{"formula": "InGa5P2As4", "sg": "Pm", "xc": "r²SCAN", "hole mass (harmonic mean over directions) [m_e]": 0.156}
{"formula": "tetragonal PbCdF4", "sg": "P4/mmm", "case": "under 20 GPa pressure", "xc": "PBEsol", "hole mass (harmonic mean over directions) [m_e]": 2.011}
{"formula": "Sn2H2Cl4", "sg": "P21/c", "case": "at 1.5 GPa", "xc": "rVV10", "hole mass (harmonic mean over directions) [m_e]": 1.366}
{"formula": "C6H4ClN3", "sg": "P-1", "case": "at 0.5 GPa", "xc": "PBEsol+D3(BJ)", "remark": "doubtful", "hole mass (harmonic mean over directions) [m_e]": 4.292}
{"formula": "orthorhombic Cu2BiScSe4", "sg": "Amm2", "xc": "mBEEF", "hole mass (harmonic mean over directions) [m_e]": 0.622, "median energy of the optical transitions [eV]": 3.032}
{"formula": "YNaPb2S4", "sg": "P2/m", "xc": "LAK", "hole mass (harmonic mean over directions) [m_e]": 0.469}
{"formula": "Li2CaPbCl6", "sg": "R3", "case": "-1.5% uniaxial strain along [0001]", "xc": "r²SCAN", "remark": "doubtful", "hole mass (harmonic mean over directions) [m_e]": 2.730}
{"formula": "monoclinic InGaAlSb3", "sg": "Cm", "xc": "PBEsol", "remark": "doubtful: the gap is so narrow that the bands may be inverted", "hole mass (harmonic mean over directions) [m_e]": 0.056}
{"formula": "monoclinic oxygen", "sg": "C2/m", "case": "under 1.5 GPa pressure", "xc": "rev-vdW-DF2", "remark": "doubtful", "hole mass (harmonic mean over directions) [m_e]": 1.625}
{"formula": "orthorhombic lithium gallium selenide", "sg": "Ibam", "xc": "mTASK", "hole mass (harmonic mean over directions) [m_e]": 0.596}
{"formula": "tetragonal RbMg4Sb3", "sg": "P4/mmm", "case": "-0.5% [001] uniaxial strain", "xc": "PBEsol", "hole mass (harmonic mean over directions) [m_e]": 0.515, "energy relative to the unstrained cell [meV/atom]": 0.074, "uniaxial stress, positive in tension [GPa]": -0.156}
{"formula": "α-quartz germanium dioxide", "sg": "P3121", "case": "-0.75% [1-100] uniaxial strain", "xc": "GLLB-SC", "remark": "doubtful", "hole mass (harmonic mean over directions) [m_e]": 5.290}
{"formula": "BaBiSbO6", "sg": "P312", "xc": "PBEsol", "remark": "doubtful: two programs disagree under PBEsol", "hole mass (harmonic mean over directions) [m_e]": 4.361}
{"formula": "Mg2CdZn4O7", "sg": "R3m", "case": "-3% uniaxial strain along [0001]", "xc": "r²SCAN", "hole mass (harmonic mean over directions) [m_e]": 0.756, "energy relative to the unstrained cell [meV/atom]": 6.438, "uniaxial stress, positive in tension [GPa]": -5.293}
{"formula": "triclinic C13H12N2O2", "sg": "P-1", "case": "(001) biaxial strain, ε_∥ = +2.4%, ε_⊥ = 0", "xc": "rVV10", "remark": "doubtful", "hole mass (harmonic mean over directions) [m_e]": 4.538}
{"formula": "C4H6", "sg": "C2/m", "xc": "HISS", "remark": "doubtful", "hole mass (harmonic mean over directions) [m_e]": 1.265}
{"formula": "tetragonal Ba4CuAuSb2", "sg": "P4/mmm", "xc": "r²SCAN", "hole mass (harmonic mean over directions) [m_e]": 0.171}
{"formula": "orthorhombic bromine pentafluoride", "sg": "Cmc21", "xc": "HSE06+D3", "remark": "doubtful: two programs disagree under rev-vdW-DF2", "hole mass (harmonic mean over directions) [m_e]": 2.481}
{"formula": "rhombohedral AlIn3Ge4O14", "sg": "R-3m", "xc": "LAK", "hole mass (harmonic mean over directions) [m_e]": 2.133}
{"formula": "tetragonal Mg2CdHgTe4", "sg": "I-4", "xc": "WC", "hole mass (harmonic mean over directions) [m_e]": 0.252}
{"formula": "orthorhombic Mg2HgZnSeTe3", "sg": "Pmm2", "xc": "TASK", "hole mass (harmonic mean over directions) [m_e]": 0.405}
{"formula": "rhombohedral Li4CuBr5", "sg": "R3m", "case": "+2% [11-20] uniaxial strain", "xc": "AM05", "hole mass (harmonic mean over directions) [m_e]": 1.363}
{"formula": "trigonal La2CCl2", "sg": "P-3m1", "xc": "TASK", "hole mass (harmonic mean over directions) [m_e]": 2.468}
{"formula": "monoclinic Na2LaYSe4", "sg": "P2/m", "xc": "WC", "hole mass (harmonic mean over directions) [m_e]": 0.538}